Simulation summary

crystal	space group	method	result
triclinic RbPuSn₂Br₈	P1̄	r²SCAN+U	mean net atomic charge of Rb from Bader analysis 0.86 e; mean net atomic charge of Pu from Bader analysis 1.96 e; mean net atomic charge of Sn from Bader analysis 1.21 e; mean net atomic charge of Br from Bader analysis -0.66 e
hexagonal Mg₃RhIr₂Sn₃	P6̄2m	DFT (r2SCAN)	mean net atomic charge of Mg from Bader analysis 1.61 e; mean net atomic charge of Rh from Bader analysis -1.34 e; mean net atomic charge of Ir from Bader analysis -1.93 e; mean net atomic charge of Sn from Bader analysis 0.12 e
Y2NbIr4Ge3	P-4m2	DFT (r2SCAN)	mean net atomic charge of Y from Bader analysis 1.81 e; mean net atomic charge of Nb from Bader analysis 1.25 e; mean net atomic charge of Ir from Bader analysis -1.32 e; mean net atomic charge of Ge from Bader analysis 0.14 e
tetragonal Na₂GaBSe₄	I4̄	DFT (r2SCAN)	mean net atomic charge of Na from Bader analysis 0.86 e; mean net atomic charge of Ga from Bader analysis 1.05 e; mean net atomic charge of B from Bader analysis 0.87 e; mean net atomic charge of Se from Bader analysis -0.91 e
EuPtAs	I41md	DFT (r2SCAN)	mean net atomic charge of Eu from Bader analysis 1.47 e; mean net atomic charge of Pt from Bader analysis -0.96 e; mean net atomic charge of As from Bader analysis -0.51 e
RbSr(CO3)F	P-6m2	DFT (r2SCAN)	mean net atomic charge of Rb from Bader analysis 0.89 e; mean net atomic charge of Sr from Bader analysis 1.68 e; mean net atomic charge of C from Bader analysis 2.33 e; mean net atomic charge of O from Bader analysis -1.34 e; mean net atomic charge of F from Bader analysis -0.86 e
CsZnMnCl5	C2/c	r²SCAN+U+rVV10	mean net atomic charge of Cs from Bader analysis 0.87 e; mean net atomic charge of Zn from Bader analysis 1.19 e; mean net atomic charge of Mn from Bader analysis 1.47 e; mean net atomic charge of Cl from Bader analysis -0.71 e
orthorhombic La₂Si	Pnma	DFT (r2SCAN)	mean net atomic charge of La from Bader analysis 1.00 e; mean net atomic charge of Si from Bader analysis -2.00 e
monoclinic bismuth zinc titanate	Cm	r²SCAN+rVV10	mean net atomic charge of Bi from Bader analysis 1.92 e; mean net atomic charge of Zn from Bader analysis 1.33 e; mean net atomic charge of Ti from Bader analysis 2.27 e; mean net atomic charge of O from Bader analysis -1.24 e
hexagonal ZrCu₃Al₂	P6/mmm	DFT (r2SCAN)	mean net atomic charge of Zr from Bader analysis 1.42 e; mean net atomic charge of Cu from Bader analysis -1.33 e; mean net atomic charge of Al from Bader analysis 1.28 e
monoclinic cerium phosphate	-	r²SCAN+U	mean net atomic charge of Ce from Bader analysis 2.30 e; mean net atomic charge of P from Bader analysis 3.87 e; mean net atomic charge of O from Bader analysis -1.54 e
YbNiAl2	Cmcm	DFT (r2SCAN)	mean net atomic charge of Yb from Bader analysis 1.34 e; mean net atomic charge of Ni from Bader analysis -3.01 e; mean net atomic charge of Al from Bader analysis 0.84 e
tetragonal In₄Sn₅Bi	P4/mmm	DFT (r2SCAN)	mean net atomic charge of In from Bader analysis 0.09 e; mean net atomic charge of Sn from Bader analysis -0.07 e; mean net atomic charge of Bi from Bader analysis -0.05 e
BiAsO3	P21/c	r²SCAN+rVV10	mean net atomic charge of Bi from Bader analysis 1.98 e; mean net atomic charge of As from Bader analysis 1.74 e; mean net atomic charge of O from Bader analysis -1.24 e
Ba6AgBi2I3	C2/m	r²SCAN+rVV10	mean net atomic charge of Ba from Bader analysis 1.29 e; mean net atomic charge of Ag from Bader analysis -1.46 e; mean net atomic charge of Bi from Bader analysis -1.82 e; mean net atomic charge of I from Bader analysis -0.88 e
rhombohedral CsLiTl₂Br₈	R32	r²SCAN+rVV10	mean net atomic charge of Cs from Bader analysis 0.87 e; mean net atomic charge of Li from Bader analysis 0.92 e; mean net atomic charge of Tl from Bader analysis 1.07 e; mean net atomic charge of Br from Bader analysis -0.49 e
MnPt2Au6	C2/m	DFT (r2SCAN)	mean net atomic charge of Mn from Bader analysis 1.13 e; mean net atomic charge of Pt from Bader analysis -0.28 e; mean net atomic charge of Au from Bader analysis -0.09 e
cubic Rb₂KCrH₆	Fm3̄m	DFT (r2SCAN)	mean net atomic charge of Rb from Bader analysis 0.80 e; mean net atomic charge of K from Bader analysis 0.79 e; mean net atomic charge of Cr from Bader analysis 1.27 e; mean net atomic charge of H from Bader analysis -0.61 e
monoclinic AgAuBr₄	C2/c	r²SCAN+rVV10	mean net atomic charge of Ag from Bader analysis 0.53 e; mean net atomic charge of Au from Bader analysis 0.53 e; mean net atomic charge of Br from Bader analysis -0.27 e
rhombohedral MgZnO₂	R3̄m	DFT (r2SCAN)	mean net atomic charge of Mg from Bader analysis 1.75 e; mean net atomic charge of Zn from Bader analysis 1.32 e; mean net atomic charge of O from Bader analysis -1.53 e
monoclinic Sr₃Ag₂Sb₄	C2/m	r²SCAN+rVV10	mean net atomic charge of Sr from Bader analysis 1.40 e; mean net atomic charge of Ag from Bader analysis -0.26 e; mean net atomic charge of Sb from Bader analysis -0.92 e
tetragonal Cs₂CaMgP₂	P4̄m2	r²SCAN+rVV10	mean net atomic charge of Cs from Bader analysis 0.69 e; mean net atomic charge of Ca from Bader analysis 1.36 e; mean net atomic charge of Mg from Bader analysis 1.55 e; mean net atomic charge of P from Bader analysis -2.14 e
La2CuGa4Al3	P-4m2	DFT (r2SCAN)	mean net atomic charge of La from Bader analysis 1.42 e; mean net atomic charge of Cu from Bader analysis -0.40 e; mean net atomic charge of Ga from Bader analysis -1.41 e; mean net atomic charge of Al from Bader analysis 1.07 e
tetragonal RhCu₂Zn	I4̄m2	DFT (r2SCAN)	mean net atomic charge of Rh from Bader analysis -0.52 e; mean net atomic charge of Cu from Bader analysis 0.08 e; mean net atomic charge of Zn from Bader analysis 0.37 e